* HfTa2C3 (space group Immm, no. 71): r2SCAN meta-GGA resistivity at 300 K with current parallel to a 17 μΩ cm, resistivity ρ_b at T = 300 K 18 μΩ cm, ρ (I ∥ c) at 300 K 20 μΩ cm